Simulation summary

Calculations on Ba3FeN3 [#176] with r2SCAN+rVV10 yield a largest spin moment on one atom of 1.714 μB.

Calculations on defect chalcopyrite HgGa2Se4 [I-4] (+1.5% uniaxial strain along [001]) with GGA-PBEsol yield a mean electron mass of 0.10 electron masses.